Calculated properties

GaAlAsSb [Pmm2, #25] (fixed GaAlPSb cell) was studied in SevenNet-0 (machine-learned potential) (remark: without LO-TO splitting), where its maximum zone-center phonon frequency (no LO-TO splitting) equals 324 1/cm.